Simulation summary

Crystal & Symmetry & Case & Functional & Remark & Result \\
\hline
tetragonal Y5Pd4In intermetallic & P4/mmm, No. 123 & - & DFT-HSE06 & - & mean density of states in a window of roughly ±0.2 eV centred on EF 0.472 states/eV per atom \\
orthorhombic Ba3Sr2Pt intermetallic & Immm, No. 71 & (100) slab, 8.8 Å film & DFT-PBEsol & - & mean density of states in a window of roughly ±0.2 eV centred on EF 0.954 states/eV per atom \\
hexagonal TiCoSn intermetallic & P6_3/mmc, No. 194 & (10-10) slab, 11.4 Å film & DFT-r2SCAN & - & mean density of states in a window of roughly ±0.2 eV centred on EF 1.048 states/eV per atom \\
tetragonal YNiCuSi2 (yttrium nickel copper silicide) & I-4m2, No. 119 & (100) slab, 7.9 Å film & r2SCAN+rVV10 & - & mean density of states in a window of roughly ±0.2 eV centred on EF 0.600 states/eV per atom \\
YMnC2 & P63/mmc & (11-20) surface, 6.7 Å film & DFT-PBEsol & - & mean density of states in a window of roughly ±0.2 eV centred on EF 0.493 states/eV per atom; spin polarisation in the vicinity of the Fermi level -11.90 % \\
Hf3Ir2CuAl3 & P-62m & (10-10) surface, 18.6 Å film & DFT-r2SCAN & - & mean density of states in a window of roughly ±0.2 eV centred on EF 0.476 states/eV per atom \\
monoclinic TiMnSe4 (titanium manganese selenide) & C2/m, No. 12 & free-standing 2D crystal, 2 layers & r2SCAN+rVV10 & - & mean density of states in a window of roughly ±0.2 eV centred on EF 0.246 states/eV per atom; spin polarisation in the vicinity of the Fermi level 74.36 %; highest spin magnetic moment among all atomic sites 3.328 Bohr magnetons \\
orthorhombic Se(001) surface & Cmcm, No. 63 & 11.3 Å film & DFT-PBEsol & doubtful & mean density of states in a window of roughly ±0.2 eV centred on EF 0.339 states/eV per atom \\
hexagonal Sc2Se (scandium selenide) & P6_3/mmc, No. 194 & (10-10) slab, 9.2 Å film & SOGGA & - & mean density of states in a window of roughly ±0.2 eV centred on EF 1.134 states/eV per atom \\
trigonal CoNi2 intermetallic & P-3m1, No. 164 & (0001) slab, 18.0 Å film & PBEsol+SOC & - & mean density of states in a window of roughly ±0.2 eV centred on EF 1.264 states/eV per atom; highest spin magnetic moment among all atomic sites 1.720 Bohr magnetons; largest orbital moment magnitude on any atom 0.074 Bohr magnetons \\
tetragonal MnFeHfSi2 (manganese iron hafnium silicide) & I-4m2, No. 119 & - & HLE17 & - & mean density of states in a window of roughly ±0.2 eV centred on EF 0.389 states/eV per atom; spin polarisation in the vicinity of the Fermi level 11.81 %; highest spin magnetic moment among all atomic sites 3.122 Bohr magnetons \\
Cr4Ru intermetallic & - & (100)-cut slab, about 10 Å thick ({210} on the underlying cubic axes), with Ta for the outermost Cr & DFT-r2SCAN & doubtful & mean density of states in a window of roughly ±0.2 eV centred on EF 0.592 states/eV per atom; spin polarisation in the vicinity of the Fermi level -18.37 %; highest spin magnetic moment among all atomic sites 2.906 Bohr magnetons \\